Calculated properties

[GGA-PBEsol] CaCu₂P [I4̄m2, no. 119]: K_0 = 84 GPa
[HSE] MoNi₂Al [P4/mmm, no. 123]: K_0 = 217 GPa
[SevenNet-l3i5+D3(BJ) (machine-learned potential)] Ag2TeF6 [P-31m] (remark: doubtful: the cell is unstable against strain in DFT): K_0 = 44 GPa
[SevenNet-l3i5 (machine-learned potential)] YNi₂Ga [R3̄m, no. 166]: K_0 = 100 GPa
[GGA-PBEsol] PdCuZn₂ [P4/mmm, no. 123]: K_0 = 150 GPa
[HSE] InAl2 [R-3m]: K_0 = 45 GPa
[PET-OMat-S (machine-learned potential)] TaRuIrAl [Pmmm, no. 47]: K_0 = 234 GPa
[PET-OMat-S (machine-learned potential)] NbV2N [C2/m]: K_0 = 211 GPa